[BLYP] GaAl3PNAs2 (Cm) (remark: doubtful: it includes the strain energy of another functional's geometry): energy of mixing from GaAl3N2As2 and GaAl3P2As2 in the Cmm2 structure = 28.44 meV/atom